| formula | symmetry | case | method | quadrupole coupling eQVzz/h of ¹¹B [MHz] | field-gradient asymmetry η | net spin on the atom (in its Voronoi cell) [electrons] | net s spin on the atom (in its PAW sphere) [electrons] | net p spin on the atom (in its PAW sphere) [electrons] |
|---|---|---|---|---|---|---|---|---|
| BN | F-43m | C on N's site next to a vacancy of N, charge -1, spin 1/2, about Cs symmetry, nucleus: B with 4 N at 1.54 to 1.57 Å, 5.16 Å from the atom with the most spin, mean of 2 alike | DFT-HSE06 | -0.31 | 0.11 | 0.009 | 0.002 | 0.005 |